| crystal | space group | functional | result |
|---|---|---|---|
| B3O2F5 (104) surface | P2_1, #4 | r2SCAN meta-GGA | surface formation energy 0.08 J m-2 |
| BiScCl6 | C2 | Meep, on r²SCAN with the gap of HSE06 | polarization extinction ratio (PER) of the wire grid at 193 nm 48.2 dB; TM transmittance of the wire-grid polarizer at 193 nm 28 % |